At the DFT (r2SCAN) level, Sc2CuAuSn2 (Pm) shows a first-neighbor distance r(Cu–Sn) of 2.66 Å, a first-neighbor distance r(Sc–Cu) of 2.69 Å, a first-neighbor distance r(Sc–Au) of 2.75 Å and a first-neighbor distance r(Au–Sn) of 2.76 Å.